HoNaO₂ [C2/m], P2/m-type order, 50% pairs of dissimilar atoms
functional: PET-OMat-S (machine-learned potential)
total-energy difference E − E(ordered R-3m): -0.622 meV per atom

BiSr₂I [Imma]
functional: r²SCAN+D4+SOC
remark: doubtful: it includes the strain energy of another functional's geometry
total-energy difference E − E(ordered R-3m): 30.45 meV per atom